Relaxed structures from a DFT study of the etch step (*Ge)GeH(OH)2 + HF(g) → *GeH + GeHF(OH)2(g) (HF breaking the last Ge-Ge back bond) on Ge(111), with one H on each top Ge atom

They can include metastable forms, forms that only their symmetry keeps from distorting, and reference structures, such as a clean host or a free molecule. Many lattices were held, and may come from another functional. Learned potentials proposed many of the starting structures, and made any amorphous part.

A slab (1 F, 55 Ge, 21 H and 2 O atoms), relaxed in r2SCAN+rVV10 with the first 27 atoms held:
79
Lattice="11.9997 0 0 -5.9999 10.3921 0 0 0 27.5" pbc="T T F"
H 0 0 6
H 4 0 6
H 8 0 6
H -2 3.464 6
H 2 3.464 6
H 6 3.464 6
H -4 6.928 6
H 0 6.928 6
H 4 6.928 6
Ge 0 0 7.541
Ge 4 0 7.541
Ge 8 0 7.541
Ge -2 3.464 7.541
Ge 2 3.464 7.541
Ge 6 3.464 7.541
Ge -4 6.928 7.541
Ge 0 6.928 7.541
Ge 4 6.928 7.541
Ge 0 2.309 8.358
Ge 4 2.309 8.358
Ge 8 2.309 8.358
Ge -2 5.773 8.358
Ge 2 5.773 8.358
Ge 6 5.773 8.358
Ge -4 9.237 8.358
Ge 0 9.237 8.358
Ge 4 9.237 8.358
Ge -0.007 2.306 10.796
Ge 4.003 2.309 10.792
Ge 8.004 2.308 10.797
Ge -2.002 5.775 10.791
Ge 2.003 5.773 10.797
Ge 6.002 5.773 10.8
Ge -4.001 9.232 10.793
Ge 0 9.238 10.791
Ge 4.003 9.238 10.8
Ge 2.002 1.152 11.593
Ge 6.003 1.154 11.608
Ge 10 1.151 11.634
Ge 0 4.618 11.603
Ge 4.004 4.615 11.621
Ge 8.004 4.617 11.618
Ge -1.997 8.082 11.611
Ge 2 8.084 11.609
Ge 6.002 8.08 11.627
Ge 2.016 1.133 14.03
Ge 6.012 1.152 14.048
Ge -0.015 4.627 14.044
Ge 2.003 8.084 14.05
Ge 9.999 1.151 14.083
Ge 4.021 4.62 14.073
Ge 8.006 4.622 14.061
Ge -2.003 8.079 14.053
Ge 5.997 8.063 14.074
Ge 1.993 3.453 14.779
Ge 0.003 6.932 14.841
Ge -5.984 10.386 14.827
Ge -1.983 10.389 14.837
Ge -1.998 3.462 14.856
Ge 6.021 3.454 14.854
Ge -3.993 6.925 14.864
Ge 3.986 6.923 14.874
Ge 1.999 10.385 14.863
H 0.096 0.038 16.38
H 4.002 0.008 16.387
H 1.917 3.417 16.351
H 6.05 3.437 16.399
H -1.981 3.467 16.405
H -3.978 6.926 16.409
H 0.005 6.919 16.39
H 1.973 10.387 16.407
H 3.146 3.734 17.271
Ge 4.008 7.116 17.303
H 4.981 9.215 17.431
O 4.123 8.85 17.679
F 3.844 3.966 17.854
O 5.513 6.394 17.925
H 5.372 5.458 18.113
H 2.762 6.642 18.057

A slab (1 F, 55 Ge, 21 H and 2 O atoms), relaxed in r2SCAN+rVV10 with the first 27 atoms held:
79
Lattice="11.9997 0 0 -5.9999 10.3921 0 0 0 27.5" pbc="T T F"
H 0 0 6
H 4 0 6
H 8 0 6
H -2 3.464 6
H 2 3.464 6
H 6 3.464 6
H -4 6.928 6
H 0 6.928 6
H 4 6.928 6
Ge 0 0 7.541
Ge 4 0 7.541
Ge 8 0 7.541
Ge -2 3.464 7.541
Ge 2 3.464 7.541
Ge 6 3.464 7.541
Ge -4 6.928 7.541
Ge 0 6.928 7.541
Ge 4 6.928 7.541
Ge 0 2.309 8.358
Ge 4 2.309 8.358
Ge 8 2.309 8.358
Ge -2 5.773 8.358
Ge 2 5.773 8.358
Ge 6 5.773 8.358
Ge -4 9.237 8.358
Ge 0 9.237 8.358
Ge 4 9.237 8.358
Ge -0.001 2.309 10.793
Ge 4.001 2.312 10.792
Ge 8.003 2.314 10.795
Ge -2.003 5.766 10.795
Ge 2.005 5.769 10.795
Ge 6.005 5.776 10.805
Ge -4.002 9.234 10.798
Ge 0.002 9.233 10.781
Ge 4.01 9.237 10.8
Ge 6.003 1.147 11.587
Ge 2.003 1.155 11.602
Ge 10.001 1.155 11.615
Ge 0.003 4.617 11.61
Ge 4.008 4.618 11.625
Ge 8.001 4.617 11.642
Ge -1.994 8.079 11.594
Ge 2.004 8.082 11.595
Ge 6.004 8.08 11.649
Ge 6.004 1.14 14.019
Ge 2.009 1.155 14.041
Ge -1.991 8.077 14.03
Ge 2.006 8.08 14.03
Ge 10.004 1.157 14.057
Ge 0.004 4.617 14.053
Ge 4.014 4.613 14.075
Ge 7.997 4.607 14.098
Ge 6.005 8.083 14.108
Ge 0.012 0.018 14.845
Ge 2.007 3.461 14.837
Ge 0.011 6.929 14.825
Ge 3.988 6.926 14.845
Ge -1.991 10.383 14.818
Ge 2.003 10.385 14.824
Ge 6 3.422 14.852
Ge -1.988 3.46 14.857
Ge -3.973 6.929 14.854
H 0.032 0.084 16.392
H 5.991 3.292 16.388
H -1.965 3.453 16.408
H 2.004 3.451 16.389
H 0.027 6.941 16.376
H -3.866 6.973 16.402
H 3.889 6.951 16.384
H -1.987 10.379 16.37
H 1.989 10.383 16.375
F 6.053 5.546 17.315
H 6.807 8.581 17.742
O 5.905 8.331 17.976
Ge 5.827 6.701 18.603
H 4.465 6.46 19.215
H 7.583 5.568 19.545
O 7.218 6.453 19.65

A slab (1 F, 55 Ge, 21 H and 2 O atoms), relaxed in r2SCAN+rVV10 with the first 27 atoms held:
79
Lattice="11.9997 0 0 -5.9999 10.3921 0 0 0 27.5" pbc="T T F"
H 0 0 6
H 4 0 6
H 8 0 6
H -2 3.464 6
H 2 3.464 6
H 6 3.464 6
H -4 6.928 6
H 0 6.928 6
H 4 6.928 6
Ge 0 0 7.541
Ge 4 0 7.541
Ge 8 0 7.541
Ge -2 3.464 7.541
Ge 2 3.464 7.541
Ge 6 3.464 7.541
Ge -4 6.928 7.541
Ge 0 6.928 7.541
Ge 4 6.928 7.541
Ge 0 2.309 8.358
Ge 4 2.309 8.358
Ge 8 2.309 8.358
Ge -2 5.773 8.358
Ge 2 5.773 8.358
Ge 6 5.773 8.358
Ge -4 9.237 8.358
Ge 0 9.237 8.358
Ge 4 9.237 8.358
Ge 0.001 2.316 10.799
Ge 4.001 2.31 10.797
Ge 7.999 2.308 10.795
Ge -1.997 5.768 10.797
Ge 1.998 5.768 10.798
Ge 5.999 5.769 10.794
Ge -4 9.239 10.788
Ge -0.003 9.239 10.794
Ge 3.999 9.241 10.793
Ge 2.001 1.153 11.609
Ge 6.002 1.153 11.619
Ge 10.003 1.156 11.615
Ge 0.002 4.62 11.64
Ge 4.001 4.617 11.621
Ge 8.001 4.616 11.613
Ge -2.003 8.08 11.602
Ge 2 8.079 11.601
Ge 6.001 8.081 11.595
Ge 2.004 1.155 14.048
Ge -2.003 8.083 14.04
Ge 1.992 8.075 14.043
Ge 6.008 8.083 14.033
Ge 5.994 1.155 14.065
Ge 10.008 1.158 14.059
Ge 0.001 4.617 14.092
Ge 4.003 4.604 14.069
Ge 7.998 4.611 14.055
Ge -0.012 6.935 14.848
Ge 4.008 6.929 14.818
Ge 8.002 6.922 14.832
Ge -5.992 10.387 14.835
Ge -2.003 10.385 14.844
Ge 2.005 10.385 14.826
Ge 2.003 3.453 14.863
Ge 6.007 3.46 14.865
Ge 9.996 3.463 14.86
H 2.018 3.401 16.406
H 6.018 3.457 16.41
H 9.986 3.452 16.408
H 7.997 6.929 16.382
H -0.039 6.994 16.392
H -2.004 10.377 16.394
H 2.013 10.358 16.386
H 6.008 10.374 16.386
Ge 4.1 6.917 17.257
H 2.173 8.312 17.439
H 3.243 4.903 17.923
O 4.134 5.286 17.936
O 2.53 7.567 17.938
H 5.255 7.671 17.925
F 1.273 5.397 17.974
H 1.613 6.302 18.017

A slab (1 F, 55 Ge, 21 H and 2 O atoms), relaxed in r2SCAN+rVV10 with the first 27 atoms held:
79
Lattice="11.9997 0 0 -5.9999 10.3921 0 0 0 27.5" pbc="T T F"
H 0 0 6
H 4 0 6
H 8 0 6
H -2 3.464 6
H 2 3.464 6
H 6 3.464 6
H -4 6.928 6
H 0 6.928 6
H 4 6.928 6
Ge 0 0 7.541
Ge 4 0 7.541
Ge 8 0 7.541
Ge -2 3.464 7.541
Ge 2 3.464 7.541
Ge 6 3.464 7.541
Ge -4 6.928 7.541
Ge 0 6.928 7.541
Ge 4 6.928 7.541
Ge 0 2.309 8.358
Ge 4 2.309 8.358
Ge 8 2.309 8.358
Ge -2 5.773 8.358
Ge 2 5.773 8.358
Ge 6 5.773 8.358
Ge -4 9.237 8.358
Ge 0 9.237 8.358
Ge 4 9.237 8.358
Ge -0.001 2.32 10.801
Ge 4.002 2.303 10.792
Ge 8 2.308 10.795
Ge -1.993 5.767 10.798
Ge 1.992 5.769 10.798
Ge 6.004 5.769 10.793
Ge -4.006 9.239 10.788
Ge -0.003 9.236 10.793
Ge 3.995 9.239 10.795
Ge 1.998 1.153 11.606
Ge 6.003 1.151 11.616
Ge 10.003 1.156 11.616
Ge 4.001 4.615 11.596
Ge 8.005 4.616 11.614
Ge -2.007 8.082 11.594
Ge 1.999 8.079 11.609
Ge 5.996 8.079 11.603
Ge 0.002 4.62 11.659
Ge 2.01 1.156 14.046
Ge 4.003 4.593 14.034
Ge -2.004 8.084 14.029
Ge 6.007 8.075 14.047
Ge 6.001 1.148 14.06
Ge 10 1.164 14.06
Ge 0.007 4.621 14.119
Ge 8.008 4.612 14.057
Ge 1.99 8.082 14.054
Ge 6.009 3.459 14.841
Ge -3.99 6.923 14.836
Ge 4.001 6.908 14.813
Ge -5.994 10.391 14.821
Ge -1.999 10.382 14.838
Ge 2.008 10.388 14.846
Ge -1.999 3.463 14.876
Ge 2.016 3.451 14.863
Ge -0.016 6.946 14.853
H 2.097 3.404 16.403
H 9.972 3.442 16.421
H 6.001 3.462 16.391
H -3.992 6.936 16.386
H -0.076 7.042 16.391
H -5.981 10.389 16.378
H -1.994 10.366 16.387
H 2.01 10.377 16.398
Ge 3.976 6.867 17.249
H 4.779 9.059 17.334
F 0.472 4.859 17.679
H 1.174 5.505 17.762
O 2.278 6.651 17.851
H 4.736 5.76 17.986
H 1.871 7.516 17.988
O 4.384 8.445 17.964

A slab (1 F, 55 Ge, 21 H and 2 O atoms), relaxed in r2SCAN+rVV10 with the first 27 atoms held:
79
Lattice="11.9997 0 0 -5.9999 10.3921 0 0 0 27.5" pbc="T T F"
H 0 0 6
H 4 0 6
H 8 0 6
H -2 3.464 6
H 2 3.464 6
H 6 3.464 6
H -4 6.928 6
H 0 6.928 6
H 4 6.928 6
Ge 0 0 7.541
Ge 4 0 7.541
Ge 8 0 7.541
Ge -2 3.464 7.541
Ge 2 3.464 7.541
Ge 6 3.464 7.541
Ge -4 6.928 7.541
Ge 0 6.928 7.541
Ge 4 6.928 7.541
Ge 0 2.309 8.358
Ge 4 2.309 8.358
Ge 8 2.309 8.358
Ge -2 5.773 8.358
Ge 2 5.773 8.358
Ge 6 5.773 8.358
Ge -4 9.237 8.358
Ge 0 9.237 8.358
Ge 4 9.237 8.358
Ge -0.002 2.311 10.796
Ge 4.001 2.311 10.79
Ge 8.008 2.307 10.796
Ge -1.997 5.775 10.793
Ge 2.001 5.774 10.796
Ge 6.002 5.78 10.8
Ge -4.001 9.238 10.795
Ge 0.001 9.234 10.788
Ge 4.006 9.24 10.799
Ge 2.003 1.158 11.603
Ge 6.004 1.151 11.593
Ge 10.005 1.153 11.634
Ge 0.003 4.619 11.615
Ge 4.004 4.618 11.614
Ge 8.004 4.62 11.607
Ge -1.998 8.084 11.61
Ge 2.003 8.085 11.606
Ge 6.004 8.086 11.632
Ge 6.011 1.125 14.029
Ge 1.998 1.155 14.04
Ge 8.024 4.633 14.05
Ge 2.002 8.085 14.047
Ge 10.004 1.151 14.083
Ge 0.003 4.623 14.059
Ge 3.991 4.615 14.064
Ge -2 8.082 14.052
Ge 6.002 8.086 14.081
Ge 3.999 0.002 14.827
Ge 6.021 3.447 14.772
Ge 1.995 3.454 14.85
Ge 0.004 6.933 14.842
Ge 3.996 6.923 14.844
Ge 0.012 0.005 14.863
Ge -1.991 3.464 14.855
Ge -3.995 6.932 14.862
Ge 2.005 10.386 14.861
H 6.103 3.395 16.343
H 0.073 0.041 16.406
H 4.013 0.012 16.377
H 7.959 -0.001 16.405
H 1.994 3.447 16.398
H -1.996 3.48 16.404
H -3.974 6.919 16.408
H 0.008 6.934 16.392
H 4.938 3.568 17.312
Ge 3.98 7.062 17.264
O 4.076 8.825 17.552
F 4.344 3.822 17.998
H 2.77 6.471 18.009
O 5.49 6.451 17.991
H 4.703 8.999 18.264
H 5.327 5.579 18.376

A slab (1 F, 55 Ge, 21 H and 2 O atoms), relaxed in r2SCAN+rVV10 with the first 27 atoms held:
79
Lattice="11.9997 0 0 -5.9999 10.3921 0 0 0 27.5" pbc="T T F"
H 0 0 6
H 4 0 6
H 8 0 6
H -2 3.464 6
H 2 3.464 6
H 6 3.464 6
H -4 6.928 6
H 0 6.928 6
H 4 6.928 6
Ge 0 0 7.541
Ge 4 0 7.541
Ge 8 0 7.541
Ge -2 3.464 7.541
Ge 2 3.464 7.541
Ge 6 3.464 7.541
Ge -4 6.928 7.541
Ge 0 6.928 7.541
Ge 4 6.928 7.541
Ge 0 2.309 8.358
Ge 4 2.309 8.358
Ge 8 2.309 8.358
Ge -2 5.773 8.358
Ge 2 5.773 8.358
Ge 6 5.773 8.358
Ge -4 9.237 8.358
Ge 0 9.237 8.358
Ge 4 9.237 8.358
Ge -0.002 2.309 10.794
Ge 4.004 2.312 10.791
Ge 8.004 2.311 10.797
Ge -2.002 5.776 10.793
Ge 2.001 5.777 10.795
Ge 6.007 5.779 10.798
Ge -3.999 9.237 10.792
Ge -0.001 9.24 10.79
Ge 4.007 9.24 10.797
Ge 2.004 1.156 11.599
Ge 6.004 1.155 11.608
Ge 10.002 1.154 11.626
Ge 0 4.62 11.603
Ge 4.005 4.621 11.607
Ge 8.004 4.62 11.624
Ge -1.997 8.084 11.611
Ge 2.001 8.089 11.603
Ge 6.006 8.086 11.628
Ge 2.003 1.135 14.037
Ge 6.009 1.157 14.048
Ge -0.015 4.627 14.045
Ge 1.998 8.091 14.044
Ge 10.004 1.153 14.072
Ge 4.019 4.622 14.052
Ge 8.005 4.63 14.069
Ge -2.005 8.086 14.053
Ge 6.005 8.09 14.077
Ge 4.012 0.003 14.837
Ge 2 3.458 14.778
Ge 0.002 6.934 14.834
Ge 3.992 6.933 14.828
Ge 0.007 0.009 14.866
Ge 8.003 0.001 14.857
Ge -2.001 3.463 14.852
Ge 6.016 3.459 14.851
Ge -3.997 6.934 14.867
H 0.058 0.043 16.409
H 4.003 0.008 16.387
H 1.951 3.444 16.354
H 6.026 3.431 16.397
H -1.98 3.469 16.402
H -3.975 6.94 16.413
H 0.008 6.927 16.385
H 1.991 10.383 16.404
Ge 4.045 6.923 17.246
H 3.161 3.492 17.386
O 4.378 8.628 17.657
O 5.467 6.03 17.844
F 3.833 3.585 18.035
H 2.792 6.421 17.994
H 5.206 5.127 18.072
H 4.679 8.711 18.569
